Computed values

transition-state theory on optB88-vdW//r2SCAN+rVV10 (no better than guessing on published processes) predicts that the initial uptake of bis(ethylcyclopentadienyl)ruthenium after the inhibitor acetic acid (100 Pa; a layer with a one-molecule gap in each cell wherever it stays) on bare Ru(0001) as against amorphous TiO2 with 4.1 × 10¹⁴ OH/cm² (precursor supplied at 10 Pa) (remark: r2SCAN+rVV10 missed its lab check on sticking probabilities; first steps on ideal surfaces, not a film's selectivity; one patch of a glass that a learned potential made; this approach missed its lab check on selectivity; uptake on Ru(0001) is rough; uptake on TiO2 is rough) has a log10 of the ratio of the uptake rate on Ru(0001) to that on TiO2 at 250 °C of 5.2 and a log10 of the ratio of the uptake rate on Ru(0001) to that on TiO2 at 350 °C of 4.4.
rev-vdW-DF2//r2SCAN+rVV10 gives the ligand transfer F* + AlCl2(CH3) → Cl* + AlFCl(CH3), which hands Cl to a top Zr atom (originally bonded to 6 F) on ZrF4 (β polymorph), (100) surface (surface area of 1.54 nm² per cell) (remark: r2SCAN+rVV10 missed its lab check on barriers; a higher saddle may lie on the way) an intrinsic activation energy (relative to the adsorbed reactant) of 0.02 eV, an E_TS − E_separated reactants of -1.34 eV, an activation energy of the reverse reaction, measured from the adsorbed products of 0.16 eV and an overall barrier height with desorption, max(E_j − E_i) for state j after state i of 1.52 eV.
r2SCAN meta-GGA predicts that the Ge primary knock-on atom (PKA) in Ge (Fd-3m) (primary knock-on atom with 4 bonds to Ge, given 13.1 eV of kinetic energy along [-1 -0.48 0.9], 16° from head-on with a bonded neighbor, aimed 0.7 Å wide of the Ge atom 2.4 Å ahead, one 144-atom simulation at 0 K) (remark: not checked against measurements) has a stored energy E_stored of the displacement damage after structural relaxation of 6.19 eV.
optB88-vdW//rev-vdW-DF2 gives the dissociation of adsorbed NH3 into adsorbed NH2 and H on Ni/Si-terminated NiSi(010) (b < a < c setting) (remark: the same calculation in rev-vdW-DF2 missed its lab check) a barrier height from the adsorbed reactant to the transition state of 0.61 eV and an E_TS relative to the gas-phase reactant of -0.47 eV.
LAK on r2SCAN geometries predicts that an In atom (bonded to 6 O; 3.72 Å from the defect) at interstitial H (charge +1; as a hydroxyl; nearest metals In at 2.6 Å, In at 2.6 Å, Ga at 2.8 Å, In at 2.8 Å and In at 3.2 Å) in a-In-Ga-O (cation ratio In:Ga = 3:1) (remark: such values missed their lab check, which had only other elements; a learned potential made the glass; includes a lasting rearrangement of the glass; the sign means little, as η is near 1) has a C_Q(¹¹⁵In) of 110 MHz.
r2SCAN on r2SCAN+rVV10 geometries predicts that an N atom (in C6H18HfN3; bonded to 2 C and Hf) of the adsorbed product of the step Hf(NMe2)4 → Hf(NMe2)3* + NMe2* on bare TiN(100) (coverage 0.86 per nm²) (remark: the program warned about the relaxation's electronic state; the product may have lower forms; the hole is probably overscreened in this small cell) has a Bader charge of N with the core hole (hole charge included) of -1.20 e and a core-hole-induced increase in the adsorbate's Bader electron count (overestimates CT) of 0.71.
LAK on r2SCAN geometries gives a Ga atom (bonded to 4 O; to 5 O without the defect; 2.14 Å from the defect) at an O vacancy (charge +2; the missing O was bonded to 4 Ga; nearest metals Ga at 1.9 Å, Ga at 2.1 Å, Ga at 2.2 Å, Ga at 2.4 Å and Ga at 3.6 Å) in amorphous Ga-Zn oxide (Ga:Zn = 5:1) (remark: such values missed their lab check; a learned potential made the glass) a NQCC C_Q for Ga-71 of 14.4 MHz.
r2SCAN-D4//PBE0-D3(BJ) gives the gas-phase reaction Ca(OtBu)2 → Ca(OH)(OtBu) + Me2C=CH2 (remark: not checked against measurements) a ΔH(298 K) of reaction of 66.1 kJ mol⁻¹.
RPBE predicts that an isolated Mo adatom on strained Co(0001) (in-plane ε_xx = ε_yy = −1.5%) has a shortest distance to an Co atom at the most stable adsorption site of 2.22 Å, a height above the topmost atom of the clean surface at the most stable adsorption site of 1.67 Å, a Bader charge at the most stable site of 0.38 e, an absolute Hirshfeld spin moment of the adatom at its most stable site of 0.92 Bohr magnetons and an energy in the hcp hollow less that in the fcc hollow of -0.254 eV.
r2SCAN+rVV10 gives tetragonal (P42/nmc) Hf0.5Zr0.5O2:La,F with La at a cation-site fraction of 3.12% and F at an anion-site fraction of 1.56% (fully relaxed, single Zr16Hf15LaO63F SQS) an ECN of La of 7.8, a mean bond length around La of 2.404 Å, an ECN of Hf of 6.6, a mean bond length around Hf of 2.137 Å, an ECN of Zr of 6.6 and a mean bond length around Zr of 2.150 Å.
transition-state theory on optB88-vdW//r2SCAN+rVV10 (no better than guessing on published processes) predicts that the initial uptake of MoO2Cl2 after the inhibitor (dimethylamino)trimethylsilane (100 Pa; a full layer wherever it stays) on bare Mo(110) versus amorphous Si2N2O with 1.7 NH2, 3.4 OH and 3.4 NH per nm² (precursor at 10 Pa) (remark: r2SCAN+rVV10 missed its lab check on sticking probabilities; first steps on ideal surfaces, not a film's selectivity; one patch of a glass that a learned potential made; the slab has a lower form; this approach missed its lab check on selectivity; uptake on Mo(110) may be too high) has a log10 of the ratio of the uptake rate on Mo(110) to that on Si2N2O at 250 °C of 14.3, a log10 of the ratio of the uptake rate on Mo(110) to that on Si2N2O at 400 °C of 12.3 and a log10 of the ratio of the uptake rate on Mo(110) to that on Si2N2O at 550 °C of 11.0.
HSE06 ΔSCF on r2SCAN geometries gives a Ga atom (with a share of the trapped electrons; neighbours O at 1.86, 1.86 and 1.92 Å; nearest metal In at 2.61 Å; 2.62 Å from the defect) at an O vacancy holding one H (charge -1; as H on metal; the missing O was bonded to 3 In and 1 Ga; nearest metals In at 2.2 Å, In at 2.2 Å, Ga at 2.6 Å, In at 2.9 Å and In at 3.0 Å) in amorphous In-Ga-Zn oxide (In:Ga:Zn = 4:1:1) (remark: not checked against measurements; a learned potential made the glass; metals trap two of the electrons, and in HSE06 such forms are almost never as stable as charge +1; includes a lasting rearrangement of the glass; without the cell's charged background, about 0.2 eV higher per unit of positive charge) a Ga 2p chemical shift in binding energy, referenced to the average of all Ga sites in the defect-free film of -0.24 eV.
LAK + Landauer transport predicts that the asymmetric Σ3 [1-10] tilt grain boundary with (55-7)/(-1-13) boundary planes in fcc Cu (remark: the same calculation in r2SCAN missed its lab check) has a RA of 0.119 fΩ m², a mean electron reflectivity seen from the (55-7) grain of 11.2 %, a mean electron reflectivity seen from the (-1-13) grain of 12.5 % and a G/A (Landauer) of 0.9908 ×10¹⁵ S/m².
r2SCAN+rVV10//rev-vdW-DF2 predicts that the reaction AlCpCl2* → AlCl2* + (Cp)* on Al-terminated Al3Ta(110) (remark: the same calculation in rev-vdW-DF2 missed its lab check; the saddle has no imaginary mode on a rigid slab) has a barrier height from the adsorbed reactant to the transition state of 0.67 eV and an E_TS relative to the gas-phase reactant of -1.79 eV.
RPBE on rescaled rev-vdW-DF2 geometries gives O in place of one Si atom in the top plane of the Co/Si-terminated CoSi(100) surface (O relaxes off the site) (remark: the same calculation in rev-vdW-DF2 missed its lab check on pure metals; the clean slab may be magnetic) an energy to replace one silicon atom with oxygen, using gaseous H2O minus H2 as the source and solid silicon as the sink of 2.34 eV.
PBE0-D3(BJ)/SMD//B3LYP-D4 gives silicon nitride Si-N scission by OH⁻ with N(CH3)4⁺ (aqueous, cluster model Si(NH2)3-NHSiH3) (microsolvated by 3 additional H2O, c(preassociated etchant) = 1 mol/L, associative path) (remark: this method missed its lab check) a free energy of the adduct INT4 relative to the isolated reactants at 25 °C of 53.5 kJ mol⁻¹, a Gibbs free energy at 25 °C of the fifth transition structure (breaking Si–N bond) referenced to the infinitely separated reactants of 64.0 kJ mol⁻¹ and a Gibbs free energy of the product complex relative to the separated reactants at 25 °C of -24.9 kJ mol⁻¹.
a collision-limit estimate on PBE0-D3(BJ) gives the gas-phase reaction Mn(C5Me5)2 → Mn(C5Me5) + C5Me5 (remark: not checked against measurements; the functionals disagree widely) a common logarithm of an upper bound on the high-pressure-limit rate constant in s⁻¹ at 200 °C of -6.7, a common logarithm of an upper bound on the high-pressure-limit rate constant in s⁻¹ at 300 °C of -1.6 and a common logarithm of an upper bound on the high-pressure-limit rate constant in s⁻¹ at 400 °C of 1.9.
PBE0-D3(BJ)//ωB97X-D3(BJ) gives O atom loss from gaseous MnO3Cl to form MnO2Cl (remark: not checked against measurements; the double hybrid and the other functionals disagree; a ground state's spin is unsure) a D_0 of 2.63 eV.
PBE0-D3(BJ)/SMD//B3LYP-D4 gives Sn–O bond cleavage by HCl in the tin silicate cluster model Sn(OH)3-OSi(OH)3 in aqueous solution (3 extra explicit H2O, [preassociated etchant] = 1 M, via initial coordination of the entering group to the metal) (remark: this method missed its lab check; the change with temperature is unreliable; the metal has fewer neighbors than in many solids, so may react far more easily than its film; the metal may hold too few waters; ωB97M-V's barriers on metals are below measured ones; forms with a further bridge, which can be much lower, were left out) a decadic logarithm of the Eyring–Polanyi rate per bond in s⁻¹ at 80 °C with the pre-formed etchant complex at 1 mol dm⁻³ of 6.1.
RPBE + Boltzmann transport with electron-phonon scattering predicts that AgZr2 (I4/mmm) (remark: the same calculation in r2SCAN missed its lab check) has an a-axis phonon-limited resistivity at 295 K of 29.4 micro-ohm cm, a phonon-limited electrical resistivity along c at 295 K of 20.0 micro-ohm cm, a phonon-limited ρ (295 K, from direction-averaged σ) of 25.4 micro-ohm cm and a λ_mfp at 295 K, from ρλ/ρ_e-ph of 6.32 nm.
PBEsol ΔSCF on HSE06 geometries gives a Hf atom (bonded to 6 O at 1.94 to 2.49 Å; 3.0 Å from the defect's centre; 0.6 Å into the amorphous HfO2 from the interface) at an O vacancy with added 2 H (charge +4; 2.1 Å into the amorphous In2O3 from the interface) in a stack of HfO2 on In2O3 (both amorphous) (remark: atoms' shifts narrowly missed their lab check; one small model of the interface; the passivant doesn't stay bonded at the defect; the frozen core made Hf's shifts 21% too large in test molecules) a Hf 4f core-level shift with respect to the mean binding energy in the interior of a-HfO2 without the defect of 0.78 eV, a Hf 4f core-level shift in the initial-state approximation, relative to the average for atoms inside the amorphous HfO2 in the absence of the defect of 0.83 eV and a Hf 4f CLS, screening part (ref. mean line inside defect-free a-HfO2) of -0.05 eV.
rev-vdW-DF2 gives SiH4 on the clean WC(0001) surface, W-terminated (coverage 1.14 per nm², reacted: split into SiH3 (on W) and H (on W), 1 Si-H bond opened) (remark: the same calculation in r2SCAN+rVV10 missed its lab check; other products may be lower) a reactive adsorption energy from the gas (negative if exothermic) of -3.35 eV.
r2SCAN meta-GGA predicts that C49 HfSi2 (Cmcm) (remark: not checked against measurements) has an aa component of the squared intraband plasma frequency, (ħω_p,aa)² of 18.4 eV², a squared Drude plasma frequency (ħω_p)² along b of 7.29 eV² and a c-axis Drude plasma energy squared of 21.7 eV².
optB88-vdW//rev-vdW-DF2 gives the reaction AlCpCl2* → AlCpCl* + Cl* on Al/Rh-terminated RhAl(110) (remark: the same calculation in rev-vdW-DF2 missed its lab check) a barrier height from the adsorbed reactant to the transition state of 0.26 eV and an E_TS relative to the gas-phase reactant of -2.27 eV.